DFT results

DFT-r2SCAN run on LiPd3Si2 (P21/m), (21-1) surface finished: vacuum work function = 4.39 eV
r2SCAN+rVV10 run on Ti3SiN(011) surface (Cmcm) finished: vacuum work function = 3.82 eV
DFT-r2SCAN run on La-Cu-Ag compound La5CuAg4 (P4/mmm), (110) slab finished: vacuum work function = 3.01 eV
r2SCAN+rVV10 run on Zr3N2 (zirconium nitride) (R-3c), (01-12) slab finished: vacuum work function = 3.05 eV
r2SCAN+rVV10 run on Er-Cu-Al compound Er2CuAl (Fm-3m), (331) slab finished: vacuum work function = 3.50 eV
DFT-PBEsol run on Nb4CoSi (P4/mcc), (101) surface, no spin finished: vacuum work function = 4.16 eV
DFT-r2SCAN run on ditungsten boride (W2B) (I4/mcm), (112) slab finished: vacuum work function = 4.20 eV
DFT-r2SCAN run on Hf-Tc-Ga compound Hf2TcGa2 (P4/mbm), (110) slab finished: vacuum work function = 3.90 eV
DFT-r2SCAN run on LuFe2Co (R-3m), (10-11) surface finished: vacuum work function = 3.29 eV
DFT-r2SCAN run on La5Si4 (P41212), (103) surface finished: vacuum work function = 2.80 eV
DFT-r2SCAN run on HfZr4O (hafnium zirconium oxide) (C2/c), (010) slab finished: vacuum work function = 3.70 eV
DFT-r2SCAN run on Nb-W compound NbW4 (C2/m), (100) slab finished: vacuum work function = 3.94 eV
DFT-r2SCAN run on Pd-Pt compound PdPt3 (I4/mmm), (213) slab finished: vacuum work function = 5.38 eV
DFT-r2SCAN run on GdPt5Sb (gadolinium platinum antimonide) (R-3), (10-11) slab finished: vacuum work function = 4.44 eV
DFT-r2SCAN run on Zr-Ru-Pd compound Zr4RuPd (P4/mmm), (001) slab finished: vacuum work function = 4.20 eV
DFT-r2SCAN run on Co3P (I-4), (310) surface finished: vacuum work function = 4.35 eV
DFT-r2SCAN run on Ni3B (Pnma), (110) surface, no spin finished: vacuum work function = 5.20 eV
DFT-r2SCAN run on Fe-Co compound Fe4Co (I4/m), (001) slab finished: vacuum work function = 3.75 eV
r2SCAN+rVV10 run on In3Te4 (indium telluride) (R-3m), (0001) slab finished: vacuum work function = 5.06 eV
DFT-r2SCAN run on Zr5O2 (C2/c), (100) surface finished: vacuum work function = 3.31 eV
r2SCAN+rVV10 run on ScNiZn (Cmcm), (011) surface, no spin finished: vacuum work function = 3.69 eV
RPBE run on BaPd5As2 (barium palladium arsenide) (Immm), (101) slab finished: vacuum work function = 4.00 eV
DFT-r2SCAN run on Ac-Cu compound AcCu3 (P63/mmc), (11-20) slab finished: vacuum work function = 3.41 eV
DFT-r2SCAN run on Mg-Zr compound MgZr8 (Cmcm), (131) slab finished: vacuum work function = 3.37 eV
DFT-r2SCAN run on Ti-Mo-Ir compound Ti3MoIr2 (P-3m1), (11-21) slab finished: vacuum work function = 3.89 eV
DFT-r2SCAN run on La-Pt-Zn compound La3Pt4Zn7 (Immm), (123) slab finished: vacuum work function = 3.45 eV
r2SCAN+rVV10 run on Ba3LaS4 (barium lanthanum sulfide) (P2/c), (011) slab finished: vacuum work function = 1.43 eV
DFT-r2SCAN run on Ti8C2N3 (C2/m), (001) surface finished: vacuum work function = 4.76 eV
r2SCAN+D4 run on scandium monobromide (ScBr) (R-3m), (0001) slab finished: vacuum work function = 4.31 eV
rev-vdW-DF2 run on A7 antimony(0001) surface finished: vacuum work function = 4.43 eV; vs observed: Sb (R-3m): work function 4.7 eV
DFT-r2SCAN run on Zr4SiC3(10-10) surface (P63/mmc) finished: vacuum work function = 3.28 eV
DFT-r2SCAN run on Ag-Zn-Ga compound Ag2ZnGa (Pmm2), (110) slab finished: vacuum work function = 4.44 eV